Simulation summary

Crystal	Symmetry	Case	Theory	Remark	Result
oxygen interstitial near the heterointerface of an amorphous HfO$_2$ film on amorphous InGa$_3$Zn$_2$O$_8$	-	0.4 Å into the amorphous InGa3Zn2O8 from interface 2, bonded to 1 Ga + 1 Hf + 1 O at charge 0, bonded to 1 Ga + 2 Hf + 1 Zn at charge -2	HISS	one site in one model; the same calculation in HSE06 missed its lab check	disproportionation energy U_eff for 2 D^q → D^(q+1) + D^(q−1), q = -1 -0.81 eV
alpha-Al$_2$O$_3$	-	W interstitial, net spin 2 μB at charge +2 and 1 μB at charge +1	DD-r2SCAN	such values missed their lab check	E$_{rel}$ (q = +2, from the q = +1 geometry) 1.16 eV; Huang–Rhys factor S for relaxation in charge state +2 from the geometry of charge state +1 14; effective phonon energy at charge +2, +2/+1 configuration coordinate 77 meV; E$_{rel}$ (q = +1, from the q = +2 geometry) 1.15 eV; Huang–Rhys factor S for relaxation in charge state +1 from the geometry of charge state +2 14; effective phonon energy at charge +1, +2/+1 configuration coordinate 77 meV
OH-terminated α-cristobalite SiO$_2$(101) with 4.9 single Si-OH groups per nm²	-	gain peak (mostly the antisymmetric C-H stretch of CH3 bonded to N; the higher in wavenumber of 2 such) in the infrared difference spectrum (after less before, reacting groups only, field normal to the surface, 20 cm-1 line width) of the step Hf-O-H* + Zr(NMe2)4 → Hf-O-Zr(NMe2)3* + HNMe2 (earlier: HfCl4 binds at O-H and loses Cl as HCl, then H2O replaces the grafted group's Cl with OH, releasing HCl (three times)), 1.6 nm² cell	r2SCAN+rVV10	not checked against measurements; the product may have lower forms	per-cell gain in infrared absorption intensity, given as that of one equally tall line 17 km/mol
Ta(CH$_3$O)$_4$(NH$_3$) adsorbate on an ε-TaN(10$\bar{1}$1) slab with N termination	-	-	r2SCAN+rVV10//rev-vdW-DF2	the same calculation in rev-vdW-DF2 missed its lab check	ΔE$_f$ (vs. Ta(s), CH$_4$(g), H$_2$O(g), NH$_3$(g), H$_2$(g)) -3.76 eV
a-In–Ga–Zn–O with cation ratio In:Ga:Zn = 1:4:1	-	O atom (bonded to 2 In and 1 Ga at 1.86 to 2.23 Å), defect-free, quenched sample 4	LAK on r2SCAN geometries	such values missed their lab check; a learned potential made the glass	¹⁷O quadrupolar coupling constant C_Q 4.43 MHz
Mo	Im$\bar{3}$m, no. 229	randomly placed Pd atoms on Mo sites, 3.0 per 100 lattice sites	LDA on PBEsol geometries	-	electronic density of states at the Fermi energy, N(E$_F$) 0.63 states/(eV atom)
wurtzite GaN	-	Fe–Li complex (Fe$_{Ga}$–Li$_{Ga}$), charge +1, spin 3, about Cs symmetry, nucleus: Ga with 4 N at 1.93 to 1.95 Å, 5.57 Å from the atom with the most spin, mean of 2 alike	r2SCAN on HSE06 geometries	may be spin-contaminated; the isotropic part lacks core polarization; in a test radical the isotropic part was over 25% off the all-electron value	Fermi contact term for ⁶⁹Ga -17.6 MHz; dipolar hyperfine coupling T(⁶⁹Ga) (A∥ = A$_{iso}$ + 2T) 0.37 MHz
TiSi2 deposition via TiI4(g) + 3 SiH3CH3(g) → TiSi2(s) + SiI4(g) + 3 H2(g) + 3 CH4(g)	-	-	CCSD(T) with measured sublimation enthalpies and rev-vdW-DF2's formation energy of the solid	-	ΔH_298K for the reaction -1.36 eV
a-InGaZnO$_4$ with OH coverage of 6.9 nm⁻²	-	N atom (in C11H24N3Zr; bonded to 2 C and Zr, and to Ga of the surface) of reacted ZrCp(NMe2)3 (turned into C11H24N3Zr (with H from the slab, on Ga and O)), coverage 0.86 per nm²	HSE06 ΔSCF on r2SCAN+rVV10 geometries	not checked against measurements; one small patch, and a learned potential made the glass; the surface is metastable, as it has a lower form; other products may be lower	N 1s core-level binding-energy shift relative to N bonded to 2 C and Zr in gaseous ZrCp(NMe2)3, averaged over 3 such atoms 1.01 eV
ZnTe (F-43m) with N on 1.56% of the Te sites (2.8×10²⁰ cm⁻³)	-	periodic array of neutral dopants, at the undoped r2SCAN+rVV10 lattice, no spin-orbit coupling	r²SCAN	not checked against measurements	number of free holes per dopant atom 1
clean h-La$_2$O$_3$(0001)	-	top La atom (originally bonded to 6 O) carrying 2 CH3COO (the surface has 2 H on its O atoms), 1.20 nm² cell	r2SCAN+rVV10	-	Bader charge q of the lanthanum atom 2.12 e; summed ligand Bader charge -1.64 e; displacement of the La atom toward the vacuum 0.10 Å; shortest bond distance from the La atom to the surface 2.30 Å; number of bonds still linking the La atom to the surface 5
adsorbed Nb cluster of size n = 4 on Al(111)	-	lowest form found, unreacted with the surface	r2SCAN+rVV10	this method missed its lab check; rests on an intact structure that is metastable against reacting with the surface	per-atom dissociation energy of the supported cluster into isolated adatoms 1.45 eV; detachment energy of one atom to an isolated adatom 1.60 eV; energy per metal atom referenced to the bulk phase of the metal 1.65 eV; per-atom atomization energy of the supported cluster, to free atoms and the bare surface 5.11 eV; energy to split into supported clusters of 2 and 2 atoms 1.64 eV
cation-codoped polar orthorhombic ZrO$_2$ containing Sr (6.25% of cation sites) and W (6.25% of cation sites)	-	stress-free, one quasi-random Zr28Sr2W2O64 cell	PBEsol	not checked against measurements; uncertain, as one strain is very soft	Hill average of the bulk modulus, K$_H$ 185 GPa; Hill shear modulus, G$_H$ 90 GPa
a single In adatom on Cu(110)	-	-	r2SCAN+rVV10	-	ΔE$_{ex}$ (exchange with a surface atom) 0.172 eV
the reaction Rh(acac)* → Rh* + acac* on Rh(100)	-	acac: acetylacetonate	harmonic transition-state theory on r2SCAN+rVV10//rev-vdW-DF2	the same calculation in rev-vdW-DF2 missed its lab check on barriers; the barrier may be too low, as DFT didn't follow the whole path	decadic logarithm of the forward rate coefficient in s⁻¹ at 200 °C 4.2; decadic logarithm of the forward rate coefficient in s⁻¹ at 300 °C 5.8; decadic logarithm of the forward rate coefficient in s⁻¹ at 400 °C 6.9; log10(k$_{rev}$/s⁻¹) at 300 °C, per site at unit coverages 7.0
the gas-phase protolysis MoF5 + (CH3)3CNH2 → Mo((CH3)3CNH)F4 + HF	-	-	transition-state theory with Eckart tunneling on ωB97M-V//ωB97X-D3(BJ)	this method missed its lab check on rates; overstated, as the saddle lies below the reactants	log10 P$_{rxn}$ (per collision, T = 100 °C, high-pressure limit) -4.6; log10 P$_{rxn}$ (per collision, T = 200 °C, high-pressure limit) -5.0; log10 P$_{rxn}$ (per collision, T = 300 °C, high-pressure limit) -5.2; log10 P$_{rxn}$ (per collision, T = 400 °C, high-pressure limit) -5.3